Simulation summary

3C-silicon carbide, Siᵢ, 3C polytype, charge +3, spin 1/2, about C3v symmetry; HSE06 (remark: the cell is far too small for this state); net spin on all the C atoms 0.22 electrons; net spin on all the Si atoms 0.78 electrons
cubic diamond (carbon), Sc_C, charge 0, spin 1/2, about Cs symmetry; HSE06; net spin on all the C atoms 0.89 electrons; net spin on all the Sc atoms 0.11 electrons